DFT results

| compound | symmetry | theory | spectral width of the hyperbolic regime [eV] | average interband dielectric loss factor ε″ over the 800–2500 nm band |
|---|---|---|---|---|
| orthorhombic Y3SbTe2 | Immm | r2SCAN+rVV10 | 0.00 | 3.4 |
| rhombohedral Y3Ni8Ga | R3m | r²SCAN | 0.00 | 44 |